Calculated properties

At the DFT-r2SCAN level, rhombohedral Pd2V2C (R-3m) shows an atomic volume of 12.4 A^3/atom.